When ZnAl3As3Se [Pmn21] is calculated with HSEsol, the calculated bandgap is 2.3 eV.
We ran DFT-r2SCAN on CCo₂Cr₃P [Fd-3m] and found that its total magnetic moment per atom is 0.1 μB per atom.